First-principles data

IrO₂ (iridium oxide) in P4₂/mnm, vacancy-mediated migration of K, on Ir's site, paired with a vacancy of Ir by r2SCAN (remark: a structure wasn't relaxed in its final electronic state) → QTAIM charge of K in the ground-state configuration 0.83 e, K magnetic moment in the lowest-energy configuration 0.02 Bohr magnetons, relaxation volume in the lowest-energy state 6.2 Å^3, shortest K–O interatomic distance in the most stable configuration 2.24 Å
K_Hf in a-Hf₄₁Si₁₁N₄₈, mean over sites by r2SCAN (remark: a learned potential made the glass) → electrons lost by K according to Bader charge analysis 0.69 e, V_B(K) 14.9 Å^3, atomic magnetic moment of K 0 Bohr magnetons, shortest K–X distance (X = any atom) 2.46 Å